Simulation summary

Crystal, Space group, Theory, Volume [Å³/atom]
La2OSe2, "P2_1/c, #14", r2SCAN, 24.8